Computed values

## RuAl [Pm-3m], Cd_Ru defect
optB86b-vdW on r²SCAN geometries results
remark: not checked against measurements
solution energy of Cd relative to bulk Cd and bulk Ru: 1.01 eV

## K interstitial in a-Ta39Al14N47, relaxed from the largest voids, mean over sites
RPBE on r²SCAN geometries results
remark: not checked against measurements; a learned potential made the glass
dissolution energy relative to bulk K: 2.57 eV

## Al3Sc [Pm-3m], Cd_Sc defect
PBEsol on r²SCAN geometries results
remark: not checked against measurements
solution energy of Cd relative to bulk Cd and bulk Sc: 3.27 eV

## NbSi2 [P6222], Os_Si defect, rich limits set by the pure elements or spontaneous vacancies, ignoring other compounds
optB86b-vdW on r²SCAN geometries results
remark: not checked against measurements
dissolution energy of Os from bulk Os (Nb-rich): 1.44 eV
dissolution energy of Os from bulk Os (Si-rich): 2.24 eV

## V2N [P-31m], Be_V defect
RPBE on r²SCAN geometries results
remark: not checked against measurements
solution energy of Be relative to bulk Be and bulk V: 1.71 eV

## Nb4N3 [I4/mmm], Ge_N defect, the lowest of the inequivalent sites, rich limits set by the pure elements or spontaneous vacancies, ignoring other compounds
PBEsol on r²SCAN geometries results
remark: not checked against measurements
dissolution energy of Ge from bulk Ge (Nb-rich): 3.30 eV
dissolution energy of Ge from bulk Ge (N-rich): 6.02 eV

## regular-density glassy SiO2 (structure created by bond switching), one NO molecule, at one cell's lowest site, centred 3 Å from the nearest atom of the undisturbed glass, closest contact N to O 2.77 Å
r²SCAN+rVV10 results
remark: not checked against measurements; the glass is a bond-switching model; the search can miss sites where the gas takes an electron or reacts
solution energy (relative to the free gas, negative if bound): -0.38 eV
ΔZPE of dissolution: 0.03 eV

## RuTi [Pm-3m], Fe_Ti defect, rich limits set by the pure elements or spontaneous vacancies, ignoring other compounds
optB86b-vdW on r²SCAN geometries results
remark: not checked against measurements
dissolution energy of Fe from bulk Fe (Ru-rich): 0.33 eV
dissolution energy of Fe from bulk Fe (Ti-rich): 1.85 eV